DFT results

crystal; symmetry; theory; remark; energy of mixing ΔE_mix (reference states: SnSe and PbSe, both in space group Fm-3m) [meV/atom]
Pb3SnSe4; Pm-3m; WC; doubtful: it includes the strain energy of another functional's geometry; 3.916